Sr₂CuO₂Cl (R-3m) by HSE06 -> calculated electronic band gap 4.23 eV
Y₂SbTe(001) surface (P4/mmm) by r²SCAN+rVV10 -> surface energy per unit area 0.67 J m⁻²
Y₃Os₈B₆ (Fmmm) by r²SCAN+rVV10 -> atomic volume 13.5 Å³ per atom
LaOs₂B₂ (Fddd) by r²SCAN+rVV10 -> atomic volume 15.3 Å³ per atom
hexagonal ReB₂ by r²SCAN+rVV10 -> magnetization M 0.00 Bohr magnetons per atom
D022 TiAl₃(110) surface by r²SCAN+rVV10 -> work function 4.23 eV
SrAlSiH (P3m1) by HSE06 -> calculated E_g^dir 1.73 eV
HfCu₂Zn(311) surface (Fm-3m) by r²SCAN+rVV10 -> work function 4.34 eV
CuMg₂₆O₂₇ (I4/mmm) by r²SCAN -> calculated electronic band gap 0.69 eV
Au₂ZrAl(110) surface (Fm-3m) by r²SCAN+rVV10 -> work function 4.62 eV
W₂OsB₂(010) surface (Pnnm) by r²SCAN+rVV10 -> surface energy per unit area 3.24 J m⁻²
Zn16S15Cl (I-43m), (211) surface by r²SCAN -> surface energy per unit area 0.49 J m⁻²